## Nb3Al2C (space group P4_132), Ga substituting for Al, 1 of 8 replaced
r²SCAN results
ΔE_sub: 0.04 eV

## GeSb2Se4 (space group R3m)
rev-vdW-DF2 results
cell parameter a: 4.022 Å
c: 38.94 Å

## Pt12Pd3Ga (space group P4/mmm), neutral Pd on the Pt site (site 3 of 5), 32-atom host supercell
r²SCAN results
average outward breathing displacement of the defect's nearest neighbours: 0.001 Å
maximum atomic displacement in the host lattice: 0.015 Å

## Ca2H3Br (space group P-3m1), neutral Br vacancy, 54-atom cell, from the pure elements
r²SCAN results
defect formation energy: 4.48 eV

## Hg6SeTe5 (space group P2), neutral Se on the Te site (site 2 of 3), 24-atom host supercell
r²SCAN results
average outward breathing displacement of the defect's nearest neighbours: -0.111 Å
maximum atomic displacement in the host lattice: 0.142 Å

## W3MoGe2Si6 (space group C2/m)
HSE06 results
mean density of states in a window of roughly ±0.4 eV centred on EF: 0.076 states/eV per atom
shear modulus (VRH average): 200.7 GPa
VRH Young's modulus: 465.2 GPa
Hill-averaged Poisson ratio: 0.159

## SrLaIr (space group P3m1), Y substituting for La, 1 of 9 replaced
PBEsol results
cell parameter a: 4.188 Å
c: 6.743 Å
average bond length at the dopant site (3 nearest neighbors): 2.725 Å
relative change in mean atomic volume: -0.819 %

## ErPd2Si2 (space group I4/mmm)
r²SCAN results
mean density of states in a window of roughly ±0.2 eV centred on EF: 0.769 states/eV per atom
spin polarization near the Fermi level: -38.44 %
largest atomic spin magnetic moment: 2.879 μB
measured: ordered moment 8.8 μB (for Er)